compound & system & method & lattice constant a [Å] & length of lattice vector b [Å] & average nearest-neighbor distance ⟨d$_{NN}$⟩ [Å] & distance between the outermost atomic planes [Å] & min. Sb–1NN distance [Å] & maximum first-shell Sb–neighbour separation r$_{max}$ [Å] \\
\hline
BiSbTe$_{3}$ & sheet & PBEsol & 4.286 & 7.454 & 3.024 & 7.466 & 2.962 & 3.177 \\